r²SCAN+rVV10 with HSE06 band edges run on ZnBr2 in I4_1/acd, Nd-on-Zn substitution (Nd(Zn)) finished: N_unpaired (excluding 4f, q = +1) = 0.00, N_unpaired (excluding 4f, q = 0) = 1, N_unpaired (excluding 4f, q = -1) = 0.00